DFT results

* TiNbGaAl [Pmmm], zirconium atom occupying a titanium lattice site (Zr(Ti)), site fraction 1/8: r2SCAN substitutional energy 0.25 eV
* (110)-oriented TiPtAu surface [P4/nmm], thickness t = 9.5 Å: TM (remark: doubtful: it includes the strain energy of another functional's geometry) γ_surf 1.86 J/m²
* BaSrIr4CuSb3 [I212121]: PET-OMat-S (machine-learned potential) Voigt–Reuss–Hill shear modulus 37.53 GPa, Young's modulus (Voigt–Reuss–Hill average) 100.9 GPa, highest Γ-point phonon frequency of the simulation cell 202.4 cm⁻¹, energy relative to the composition-weighted average of Sr2Ir4CuSb3 and Ba2Ir4CuSb3 in their P-4m2 forms 2.308 meV/atom, Poisson's ratio ν_H in the Hill approximation 0.344, polycrystalline longitudinal sound velocity 3.824 km s⁻¹
* (11-20)-oriented WC-type ZrSe surface, thickness t = 10.6 Å: LDA workfunction 3.78 eV
* Fe4Rh5Cu [P4/mmm]: PBEsol atomic volume 13.0 Å³/atom
* (110)-oriented MgCd2Te3 surface [Cmc21], thickness t = 4.5 Å: sX-LDA electron affinity (EA) 3.40 eV
* RbK2Mn2F7 [I4/mmm]: r2SCAN (remark: not the ground state) lattice constant a 4.204 Å, length of lattice vector c 21.60 Å
* MgCd3Se3Te [P3m1]: r2SCAN electron effective mass 0.13 m_0
* Lu4Zr3TiO14 [R-3m]: r2SCAN (remark: doubtful: the cell and its end members may not have kept one structure) energy relative to the composition-weighted average of Lu2Ti2O7 and Lu2Zr2O7 in their Fd-3m forms 2.780 meV/atom
* Mn2CoZn, slab cut parallel to the (110) plane, with a thickness of about 8 Å: HSE06 net spin moment 2.36 μB per atom
* La2Ni2Ga [Cmmm], (100) surface, 9.8 Å film: r2SCAN workfunction 2.95 eV
* Gd3InO6 [Cmc21], neutral Gd interstitial, 40-atom cell, from the pure elements: r2SCAN (remark: doubtful: it includes the strain energy of another functional's geometry) formation enthalpy 2.99 eV
* ReTe2 [Pa-3]: rVV10 density of states N(E) averaged over approximately E_F ± 0.4 eV 1.093 states/eV per atom
* V5S4 [I4/m], ruthenium atom occupying a vanadium lattice site (Ru(V)) (7-fold site), doped with 10% ruthenium: r2SCAN+D3(BJ) density of states N(E) averaged over approximately E_F ± 0.4 eV 0.596 states/eV per atom
* CuMnSeTe [Cm], neutral Se-on-Te antisite, 32-atom cell, from the pure elements: PET-OMat-S (machine-learned potential) formation enthalpy -0.31 eV
* CsRbV2N4 [F-43m]: BEEF-vdW formation energy per atom -0.76 eV atom⁻¹
* Ti2FeCoSb2 [I-42d], (110) surface, 4.1 Å film: GAM (remark: doubtful: it includes the strain energy of another functional's geometry) γ_surf 1.38 J/m²
* Lu2GeSiO7 [Cm], Ga substituting for Si, 1 in 4: HSE06 calculated largest spacing between adjacent energy levels near the Fermi level 3.837 eV, calculated highest occupied to lowest unoccupied eigenvalue gap 2.042 eV, net spin magnetisation per cell 1 μ_B, largest local spin magnetic moment μ_spin 0.748 μ_B
* SrPt2In2 [C2/m]: BLYP (remark: doubtful: it includes the strain energy of another functional's geometry) formation energy per atom -0.73 eV atom⁻¹
* SbSe [Cm]: rev-vdW-DF2 calculated energy band gap 0.00 eV
* NaSe2 [I-42d], tellurium atom occupying a selenium lattice site (Te(Se)) (4-fold site), site fraction 1/32: PBEsol calculated largest spacing between adjacent energy levels near the Fermi level 1.111 eV, calculated highest occupied to lowest unoccupied eigenvalue gap 1.111 eV
* (100)-oriented Fe5Ni7 surface [C2/m], thickness t = 5.3 Å: PBEsol+SOC calculated energy band gap 0.00 eV
* V4Ni5 [I4/mmm]: PBEsol formation energy per atom -0.15 eV atom⁻¹
* MgZn5S3Se3 [Cm]: r2SCAN50 calculated largest spacing between adjacent energy levels near the Fermi level 5.520 eV, calculated highest occupied to lowest unoccupied eigenvalue gap 5.520 eV